Computed values

bilayer of BiTeBr (Te-Bi-Br from the bottom) on BiTeBr (Br-Bi-Te from the bottom) in AcB CbA stacking, site order: bottom to top, uppercase = anion by rev-vdW-DF2 (remark: not checked against measurements) => rigid-layer shear mode frequency 11.1 cm^-1, rigid-layer breathing mode frequency 23.1 cm^-1
bilayer of α-In2Se3-type In2Te3 (fourfold side up) on α-In2Se3-type In2Te3 (fourfold side down) in AbBcA CaBbC stacking, site order: bottom to top, uppercase = anion by rev-vdW-DF2 (remark: not checked against measurements; a layer's own planes slip at some shifts, so it may keep its form only by symmetry) => rigid-layer shear mode frequency 10.1 cm^-1, rigid-layer breathing mode frequency 19.3 cm^-1
bilayer of H-MoSTe (S-Mo-Te from the bottom) on H-MoSTe (Te-Mo-S from the bottom) in AbA CbC stacking, site order: bottom to top, uppercase = anion by rev-vdW-DF2 (remark: not checked against measurements) => rigid-layer shear mode frequency 19.9 cm^-1, rigid-layer breathing mode frequency 29.4 cm^-1
bilayer of HfSSe (Se-Hf-S from the bottom) on HfSSe (S-Hf-Se from the bottom) in AbC AbC stacking, site order: bottom to top, uppercase = anion by rev-vdW-DF2 (remark: not checked against measurements) => rigid-layer shear mode frequency 16.8 cm^-1, rigid-layer breathing mode frequency 30.0 cm^-1